Simulation summary

At the DFT-r2SCAN level, LiGd4H3Cl8 in Pm, No. 6 (remark: the magnetic order is undecided) shows a magnetization M of 0.00 μB per atom.